| Formula | Space group | Theory | Result |
|---|---|---|---|
| (SO₂)(Cl₂) | P2/c, monoclinic | rev-vdW-DF2 | net moment 0.00 μB per atom |
| Sr₅Pt₂Pb | I4/mcm, tetragonal | r²SCAN | density 6.50 g/cm³; energy above competing phases -6 meV/atom; cohesive energy 3.67 eV/atom; states at Fermi level 0.52 per eV per atom |
| CaBe₅N₄ | I4̄, tetragonal | PBE | energy of formation -0.97 eV per atom |
| Sr₃Cu₂Zn₂P₄ | P3̄m1, trigonal | r2SCAN+rVV10 | energy of formation -0.91 eV per atom |